Formula & Symmetry & Case & Method & Remark & Result \\
\hline
ordered Cd$_{0.75}$Zn$_{0.25}$S$_{0.75}$Te$_{0.25}$(010) surface & Cm & 10.3 Å film & HSE06 & - & mean distance to the closest neighbouring atom 2.458 Å; film thickness (nucleus to nucleus) 9.396 Å; shortest interatomic distance 2.275 Å \\
MgSn$_2$(100) surface & C2/m & 9.5 Å film & r2SCAN & - & mean distance to the closest neighbouring atom 3.034 Å; film thickness (nucleus to nucleus) 8.936 Å; shortest interatomic distance 2.887 Å \\
Au$_8$InSn$_2$(100) surface & C2/m & 7.4 Å film & PBEsol & - & mean distance to the closest neighbouring atom 2.793 Å; film thickness (nucleus to nucleus) 6.266 Å; shortest interatomic distance 2.701 Å \\
full-Heusler TiMn$_2$Ge(110) surface & Fm$\bar{3}$m & 8.2 Å film & PBEsol & doubtful & mean distance to the closest neighbouring atom 2.458 Å; film thickness (nucleus to nucleus) 6.412 Å; shortest interatomic distance 2.440 Å \\
Ag$_2$HgI$_4$(101) surface & I$\bar{4}$2m & 5.7 Å film & HSE06 & - & mean distance to the closest neighbouring atom 2.755 Å; film thickness (nucleus to nucleus) 4.543 Å; shortest interatomic distance 2.751 Å \\
VFe$_2$Pt$_2$(100) surface & C2/m & 8.9 Å film & PBEsol & doubtful & mean distance to the closest neighbouring atom 2.508 Å; film thickness (nucleus to nucleus) 7.938 Å; shortest interatomic distance 2.435 Å \\
Ti$_2$W(110) surface & I4/mmm & 13.5 Å film & r2SCAN & - & mean distance to the closest neighbouring atom 2.627 Å; film thickness (nucleus to nucleus) 11.19 Å; shortest interatomic distance 2.560 Å \\
Li3AlGa2O6 & Cm & (010) surface, 13.8 Å film & HSE06 & - & mean distance to the closest neighbouring atom 1.783 Å; film thickness (nucleus to nucleus) 12.88 Å; shortest interatomic distance 1.679 Å \\
Zr$_2$RhAu$_6$(010) surface & C2/m & 5.8 Å film & r2SCAN & - & mean distance to the closest neighbouring atom 2.709 Å; film thickness (nucleus to nucleus) 4.166 Å; shortest interatomic distance 2.545 Å \\
AuSb(110) surface & Fm$\bar{3}$m & 10.0 Å film & r2SCAN & - & mean distance to the closest neighbouring atom 2.790 Å; film thickness (nucleus to nucleus) 7.939 Å; shortest interatomic distance 2.742 Å \\
SrIrNiZn(11$\bar{2}$0) surface & R3m & 8.4 Å film & r2SCAN & - & mean distance to the closest neighbouring atom 2.528 Å; film thickness (nucleus to nucleus) 6.574 Å; shortest interatomic distance 2.326 Å \\
Ta6Fe7 & R-3m & (10-11) surface, 4.1 Å film & r2SCAN & - & mean distance to the closest neighbouring atom 2.537 Å; film thickness (nucleus to nucleus) 3.369 Å; shortest interatomic distance 2.400 Å \\
IrPd8 & I4/mmm & (001) surface, 7.7 Å film & r2SCAN & - & mean distance to the closest neighbouring atom 2.661 Å; film thickness (nucleus to nucleus) 5.885 Å; shortest interatomic distance 2.625 Å \\
CdZn2STe2 & Imm2 & (010) surface, 12.8 Å film & HSE06 & - & mean distance to the closest neighbouring atom 2.532 Å; film thickness (nucleus to nucleus) 11.34 Å; shortest interatomic distance 2.356 Å \\
Ba$_2$MgAu$_6$Al(11$\bar{2}$0) surface & R$\bar{3}$m & 10.3 Å film & r2SCAN & - & mean distance to the closest neighbouring atom 2.711 Å; film thickness (nucleus to nucleus) 9.567 Å; shortest interatomic distance 2.484 Å \\
Zr$_3$Fe$_2$Cu(101) surface & P4/mmm & 8.9 Å film & r2SCAN & - & mean distance to the closest neighbouring atom 2.593 Å; film thickness (nucleus to nucleus) 7.441 Å; shortest interatomic distance 2.479 Å \\
Y$_5$Sn$_3$(101) surface & I4/mcm & 13.5 Å film & r2SCAN & - & mean distance to the closest neighbouring atom 3.111 Å; film thickness (nucleus to nucleus) 12.32 Å; shortest interatomic distance 3.004 Å \\
Ti$_2$TaRu$_3$(100) surface & Cmmm & 8.7 Å film & r2SCAN & - & mean distance to the closest neighbouring atom 2.604 Å; film thickness (nucleus to nucleus) 6.680 Å; shortest interatomic distance 2.534 Å \\
CeAgGe & P63mc & (11-20) surface, 6.7 Å film & PBEsol & - & mean distance to the closest neighbouring atom 2.777 Å; film thickness (nucleus to nucleus) 4.732 Å; shortest interatomic distance 2.607 Å \\
SrCoNi2 & R-3m & (11-20) surface, 4.0 Å film & PBEsol & - & mean distance to the closest neighbouring atom 2.396 Å; film thickness (nucleus to nucleus) 1.972 Å; shortest interatomic distance 2.234 Å \\
ordered In$_{0.5}$Ga$_{0.5}$As$_{0.5}$Sb$_{0.5}$(110) surface & P4mm & 10.8 Å film & r2SCAN & - & mean distance to the closest neighbouring atom 2.622 Å; film thickness (nucleus to nucleus) 8.819 Å; shortest interatomic distance 2.540 Å \\
SrAgVTe3 & P21/m & (100) surface, 7.6 Å film & r2SCAN & - & mean distance to the closest neighbouring atom 2.804 Å; film thickness (nucleus to nucleus) 6.507 Å; shortest interatomic distance 2.709 Å \\
RhPt$_3$(110) surface & P4/mmm & 7.8 Å film & r2SCAN & - & mean distance to the closest neighbouring atom 2.692 Å; film thickness (nucleus to nucleus) 5.741 Å; shortest interatomic distance 2.665 Å \\
V$_6$Mo & - & (100)-cut slab, about 9 Å thick ({332} on the underlying cubic axes), with Ti for the outermost V & PBEsol & - & mean distance to the closest neighbouring atom 2.498 Å; height difference Δz between the highest and lowest atoms 8.113 Å; nearest-neighbor distance between a substituted site and the rest of the film 2.554 Å \\
RuPt$_5$Pd$_4$(110) surface & P4/mmm & 5.8 Å film & r2SCAN & - & mean distance to the closest neighbouring atom 2.692 Å; film thickness (nucleus to nucleus) 4.009 Å; shortest interatomic distance 2.632 Å \\
MnFeAs(110) surface & F$\bar{4}$3m & 7.7 Å film & PBEsol & doubtful & mean distance to the closest neighbouring atom 2.279 Å; film thickness (nucleus to nucleus) 5.946 Å; shortest interatomic distance 2.148 Å \\
RhNiSi$_4$(11$\bar{2}$0) surface & R$\bar{3}$m & 7.8 Å film & r2SCAN & - & mean distance to the closest neighbouring atom 2.358 Å; film thickness (nucleus to nucleus) 6.069 Å; shortest interatomic distance 2.306 Å \\
Mg$_4$La$_2$PtCu(010) surface & Amm2 & 8.7 Å film & r2SCAN & - & mean distance to the closest neighbouring atom 2.755 Å; film thickness (nucleus to nucleus) 6.628 Å; shortest interatomic distance 2.668 Å \\
MgSc$_3$Ir$_2$ & - & (110)-cut slab, about 9 Å thick (on the ordered crystal's own axes), with Pt for the outermost Ir & PBEsol & - & mean distance to the closest neighbouring atom 2.740 Å; height difference Δz between the highest and lowest atoms 7.033 Å; nearest-neighbor distance between a substituted site and the rest of the film 2.644 Å \\
SnZnO2 & P-1 & (001) surface, 4.4 Å film & PBEsol & - & mean distance to the closest neighbouring atom 1.957 Å; film thickness (nucleus to nucleus) 3.690 Å; shortest interatomic distance 1.899 Å \\
Sc$_5$As$_4$Se(110) surface & I4/m & 12.1 Å film & r2SCAN & - & mean distance to the closest neighbouring atom 2.619 Å; film thickness (nucleus to nucleus) 11.22 Å; shortest interatomic distance 2.519 Å \\
Ru$_2$Si(100) surface & C2/m & 19.4 Å film & PBEsol & - & mean distance to the closest neighbouring atom 2.398 Å; film thickness (nucleus to nucleus) 18.57 Å; shortest interatomic distance 2.344 Å \\